DFT results

According to r2SCAN+rVV10, AuCeCsSe3 in Cmcm, orthorhombic has a crystal density of 6.55 g/cm³, an energy above the convex hull of competing phases of -26 meV/atom and a cohesive energy E_c of 4.26 eV/atom. At the r2SCAN+rVV10 level, NpSe3 in Pm-3n, cubic shows a crystal density of 9.49 g/cm³, a cohesive energy E_c of 4.46 eV/atom and a N(E_F) of 0.217 per eV per atom. At the r²SCAN level, Co3Ti2Si in R-3m, rhombohedral shows a crystal density of 6.89 g/cm³, an energy above the convex hull of competing phases of 108 meV/atom, a cohesive energy E_c of 5.19 eV/atom and a N(E_F) of 0.70 per eV per atom. At the r²SCAN level, ScCu3Se3 in R-3, rhombohedral shows a crystal density of 6.07 g/cm³, an energy above the convex hull of competing phases of 24 meV/atom and a cohesive energy E_c of 4.11 eV/atom. In experiments on ScCu3Se3 (trigonal, Cu2Gd2/3Se2 type), the density is 6.34 g/cm³ (X-ray). At the r²SCAN level, AlInHgTe4 in I-4, tetragonal shows a crystal density of 5.88 g/cm³, an energy above the convex hull of competing phases of -2 meV/atom and a cohesive energy E_c of 2.67 eV/atom. At the r²SCAN level, monoclinic AlGaO3 shows a crystal density of 4.89 g/cm³ and a cohesive energy E_c of 5.69 eV/atom. At the r²SCAN level, Eu2PCl in R-3m shows a crystal density of 5.65 g/cm³, an energy above the convex hull of competing phases of -44 meV/atom, a cohesive energy E_c of 4.21 eV/atom and a N(E_F) of 0.36 per eV per atom. At the r2SCAN+U+rVV10 level, FeCl3 in P63/mcm shows a crystal density of 2.79 g/cm³ and an energy above the convex hull of competing phases of 61 meV/atom. As measured, FeCl3 (molysite, R-3) has a density of 2.9 g/cm³ (measured specific gravity). According to r2SCAN+rVV10, phosphorus pentoxide in C2, monoclinic has a crystal density of 2.82 g/cm³ and a cohesive energy E_c of 5.17 eV/atom. Experimentally, P4O10 (phase not stated) has a density of 2300 kg/m³ (298 K) and a cohesive energy of 1612.8 kcal/mol, or 4.9956 eV per atom (298 K, crystalline, thermochemical). At the r²SCAN level, Hf3Nb2Ir3 in P63/mcm shows a crystal density of 14.92 g/cm³, an energy above the convex hull of competing phases of 13 meV/atom, a cohesive energy E_c of 7.46 eV/atom and a N(E_F) of 0.84 per eV per atom. At the PBE level, Cs2I in I41/amd, tetragonal shows a crystal density of 2.66 g/cm³, an energy above the convex hull of competing phases of 59 meV/atom, a cohesive energy E_c of 1.90 eV/atom and a N(E_F) of 0.50 per eV per atom. According to r2SCAN+rVV10, CsNaAg4Te3 in P4/mmm has a crystal density of 6.53 g/cm³, an energy above the convex hull of competing phases of 42 meV/atom and a cohesive energy E_c of 2.94 eV/atom.